First-principles data

1. rhombohedral V2PtC in No. 160: r2SCAN lowest Γ-point phonon frequency excluding acoustic modes (imaginary reported as negative) 115.5 cm-1